r²SCAN predicts that HfNbCAs in P6$_{3}$mc, No. 186 has an unscreened Drude plasma frequency ħω_p of 2.76 eV, a lowest principal unscreened plasma frequency of 2.57 eV, an energy of the lowest-lying plasmon of 20.92 eV, an opaque-surface solar absorptance α$_{sol}$ of 46 %, a visible light transmission (VLT) through a 10 nm film of 29 % and a hyperbolic spectral bandwidth Δ(ħω) of 0.00 eV.
r²SCAN predicts that FeCo$_{2}$Zn in P4/mmm, No. 123 has a m(Fe) of 3.02 μ_B, a m(Co) of 1.79 μ_B and a m(Zn) of -0.07 μ_B.
r²SCAN predicts that BaNi$_{5}$Sn$_{2}$ in Immm, No. 71 has a Ni-site μ$_{spin}$ magnitude (incl. SOC) of 0.10 μ_B and a total spin magnetization with SOC of 0.48 μB per formula unit.
r²SCAN+rVV10 predicts that Th2IrI2 in C2/m, #12 has an enthalpy of formation of -1.3 eV/atom.
r²SCAN+rVV10 predicts that AuAsTe in Ima2, No. 46 has a ρλ along the worst axis of 57.4 ×10⁻¹⁶ Ω m².
r²SCAN predicts that CoRh$_{2}$Se$_{2}$ in Ibam, No. 72 has a minimum cobalt–selenium bond distance d$_{min}$ of 2.36 angstrom and a minimum rhodium–selenium bond distance d$_{min}$ of 2.39 angstrom.
r²SCAN+rVV10 gives C20H30N8O8 in P-1 a minimum hydrogen–nitrogen bond distance d$_{min}$ of 1.02 angstrom, a minimum carbon–hydrogen bond distance d$_{min}$ of 1.08 angstrom, a minimum carbon–oxygen bond distance d$_{min}$ of 1.23 angstrom, a minimum oxygen–nitrogen bond distance d$_{min}$ of 1.23 angstrom, a minimum carbon–nitrogen bond distance d$_{min}$ of 1.33 angstrom and a minimum C–C interatomic distance of 1.38 angstrom.
r²SCAN predicts that Sc3CuGa3 in C2/m has an unscreened Drude plasma frequency ħω_p of 2.59 eV, a lowest principal unscreened plasma frequency of 2.02 eV, an energy of the lowest-lying plasmon of 14.17 eV, a localised surface plasmon Q factor (−ε$_{1}$/ε$_{2}$) for 633 nm light of 0.12, an opaque-surface solar absorptance α$_{sol}$ of 45 % and a visible light transmission (VLT) through a 10 nm film of 34 %.